DFT results

When the reaction Si-Si + H2S → Si-SH + H-Si of one molecule with one Si-Si bond in a-Si:H (10% H, H12Si108 cell) (at one 2.29 Å bond picked as typical, with the attacked Si bonded to 1 H and 3 Si, and the leaving Si to 4 Si at angles of 103°, 113° and 123° to the bond, in the product) is calculated with r²SCAN+rVV10 (remark: a learned potential made the glass; other bonds change too; the attacked bond doesn't fully break), the separation between the attacked Si and the departing Si is 2.29 angstrom, the distance from the molecule-derived S to the attacked Si site is 2.31 angstrom, the distance between the attacking molecule's sulfur and the transferring hydrogen is 3.15 angstrom and the distance between the leaving-group silicon and the transferring hydrogen is 1.66 angstrom.